First-principles data

rVV10 predicts that CBr3F3Ge [C2/m, No. 12] (same cell size and shape as CCl3F3Ge) has a harmonic average of the effective mass of holes over crystal directions of 1.748 m0.